Task: estimate the r2SCAN meta-GGA result for RbK2Fe2F7 [I4/mmm, #139].
Answer: net moment 0.0 μB/atom

Q: What does BLYP give for HfTaNbVO8 [Cmm2, #35]?
A: The net moment is 0.2 μB/atom.

In experiments on BiFeO3 (perovskite), the saturation moment per atom is 0.01 μB (in a saturating field, 5 K, weak ferromagnetism of canted antiferromagnet, epitaxial film, SQUID magnetometry).
Q: What does DFT (PBE) give for β-bismuth ferrite [Pnma, #62]?
A: The net moment is 0.8 μB/atom.

Task: estimate the PBE0 result for AgMoP2Se6 [C2, #5].
Answer: net moment 0.3 μB/atom

Task: estimate the DFT (PBE) result for ZrMnC [I-4m2, #119].
Answer: net moment 0.7 μB/atom

Task: estimate the DFT-LDA result for KMnCO3F [P-6m2, #187] (remark: not the ground state).
Answer: net moment 0.7 μB/atom

Q: What does PBE+rVV10L+U give for Tl2Pb2CrO6 [I4/mmm, #139]?
A: The net moment is 0.1 μB/atom.

Q: What does revPBE give for FePtNi6 [Fm-3m] (+2% biaxial strain in the (111) plane)?
A: The net moment is 0.9 μB/atom.

Task: estimate the rSCAN result for MgCo2O3 [Imm2, #44] (remark: not the ground state).
Answer: net moment 1.0 μB/atom

Q: What does DFT (PBEsol) give for Fe3CoPtNi [P4mm, #99]?
A: The net moment is 1.8 μB/atom.

Q: What does DFT-LDA give for MnFeBi [P-62m, #189]?
A: The net moment is 1.9 μB/atom.

Q: What does DFT (PBE) give for Cu3Co [Cmmm] (on the lattice of Fe3Co)?
A: The net moment is 0.4 μB/atom.